Simulation summary

1. ZnCdS₂ (space group P-4m2): PBE wavenumber of the lowest-lying optical phonon at the Brillouin zone centre (negative if imaginary) 69.14 1/cm
2. LuTaO4 (space group P-4m2): GW (G₀W₀@PBE) (remark: doubtful) calculated direct gap E_g,dir 2.734 eV
3. Mg2Zn3O5 (space group Cm), -1.2% biaxial strain in the (001) plane: r2SCAN longest O–neighbour distance in the first coordination sphere 1.981 angstrom, lattice strain perpendicular to the (001) planes 1.565 %
4. RhGe (space group Pm-3m): PBEsol average DOS within approximately ±0.2 eV of the Fermi level 1.194 states/eV per atom